{"formula": "the reaction CH3CH* → CH3C* + H* on Al/Ir-terminated IrAl(110)", "xc": "RPBE//rev-vdW-DF2", "reaction barrier measured from the adsorbed reactant [eV]": 0.66}
{"formula": "an interstitial N2 molecule in amorphous In-Zn oxide (In:Zn = 2:1)", "case": "at a site beside a void where it rests at charge 0 as an N2 molecule, with N bonded to Zn at 2.32 Å, and N bonded to no metal, Fermi level at the conduction band minimum, against N2 gas", "xc": "DFT (r2SCAN)", "remark": "a learned potential made the glass; not checked against measurements; without dispersion; one site in one model", "E_form, charge state 0 [eV]": 1.05}
{"formula": "the gas-phase abstraction SiH(CH3)3 + OH → Si(CH3)3 + H2O", "xc": "ωB97M-V//ωB97X-D3(BJ)", "molar reaction enthalpy Δ_rH at T = 298 K [kJ/mol]": -89.9, "Δ_rG(100 °C, 1 bar) [kJ/mol]": -93.9, "Δ_rG(200 °C, 1 bar) [kJ/mol]": -94.8, "Δ_rG(300 °C, 1 bar) [kJ/mol]": -95.7, "Δ_rG(400 °C, 1 bar) [kJ/mol]": -96.4}
{"formula": "polar orthorhombic (Pca21) HfO₂ with Pr on 12.5% of the cation sites and compensating vacancies on 3.12% of the O sites", "case": "stress-free, Hf₂₈Pr₄O₆₂ SQS supercell, one configuration", "xc": "hybrid DFT (HSE06)", "remark": "not checked against measurements; the polar phase is strongly distorted", "K_VRH [GPa]": 182, "shear modulus (Voigt–Reuss–Hill average) [GPa]": 88}
{"formula": "amorphous SiO₂ with 4.1×10¹⁴ OH/cm²", "case": "reaction O-H* + TiI4 → O-TiI3* + HI, cell footprint 1.45 nm², gas pressure set to 10 Pa", "xc": "transition-state theory on optB88-vdW//r2SCAN+rVV10", "remark": "not checked against measurements; one patch of a glass that a learned potential made; the slab has a lower form", "E_a,des of the gaseous product at 250 °C (Arrhenius) [eV]": 0.23, "log10 k_des (k_des in s⁻¹) for the gaseous product at 250 °C": 12.0}
{"formula": "amorphous In-Ga-Zn-O (In:Ga:Zn = 5:1:3)", "case": "In atom (bonded to 6 O at 2.11 to 2.40 Å) (the lower in coupling of 2 such), no defects, quench #1", "xc": "HSE06 on r2SCAN geometries", "remark": "such values missed their lab check, which had only other elements; a learned potential made the glass; the sign means little, as η is near 1", "indium-115 quadrupolar coupling C_Q [MHz]": 51}
{"formula": "clean α-Al₂O₃(0001)", "case": "C atom (bonded to 2 H, C and Al; C-C 1.54 Å, C-Al 2.00 Å) of intact adsorbed AlEt3, adsorbed at a surface density of 0.73 × 10¹⁴ per cm²", "xc": "r2SCAN on r2SCAN+rVV10 geometries", "remark": "at best metastable, as a reacted form is lower", "Bader effective charge of carbon in the ground state [e]": -0.59, "Bader charge on C in the core-hole state, including the charge of the hole [e]": -1.28, "adsorbate Bader electron gain in the core-hole state (overstates charge transfer)": 0.11}
{"formula": "scandium monosilicide", "sg": "Cmcm, orthorhombic", "case": "Si excess of 0.2 at.%", "xc": "r2SCAN + transition-state theory with r2SCAN vibrations", "remark": "this method missed its lab check on diffusion in compounds; a lower path may exist", "diffusion activation energy Q of Sc along [100] for net transport, not tracer diffusion, at 300 °C [eV]": 2.13, "log10 D_Sc (cm²/s) at 100 °C, ∥ a, net transport, not tracer": -34.2, "log10 D_Sc (cm²/s) at 300 °C, ∥ a, net transport, not tracer": -24.2, "log10 D_Sc (cm²/s) at 400 °C, ∥ a, net transport, not tracer": -21.4, "a-axis diffusion prefactor D_0 for net transport of scandium, not tracer [cm²/s]": 4e-06, "ΔV* for Sc diffusion ∥ a (net transport, not tracer) [atomic volumes]": 1.29}
{"formula": "the reaction Al(CH3)Br* → AlBr* + CH3* on Mo(111)", "xc": "optB88-vdW//rev-vdW-DF2", "remark": "the same calculation in rev-vdW-DF2 missed its lab check", "reaction barrier measured from the adsorbed reactant [eV]": 0.37}
{"formula": "a-Sc₂O₃", "xc": "PBEsol on r2SCAN+rVV10 cells", "remark": "a learned potential made the glass", "calculated gap including Urbach-type tail states [eV]": 3.83}
{"formula": "an extra Al atom in amorphous SiOₓ with x = 1.5", "case": "charge 0, mean over cells' lowest sites", "xc": "DFT (r2SCAN)", "remark": "this method missed its lab check; the glass is a bond-switching model", "NN distance around Al [Å]": 1.71}
{"formula": "gas-phase electron-impact dissociative ionization e + IrOBr₄ → IrOBr₃⁺ + Br + 2e", "xc": "B2GP-PLYP-D3(BJ)//ωB97X-D3(BJ)", "remark": "not checked against measurements; spin-contaminated", "reaction threshold energy from thermochemistry at 0 K [eV]": 10.43}